HISS+SOC gives Ba₂CaSnTe₄ [P2/m, #10] (fixed Sr₂CaSnTe₄ cell) a calculated band gap of 1.65 eV.
mBJ predicts that KFeO₃ [R3, #146] has a calculated band gap of 2.23 eV.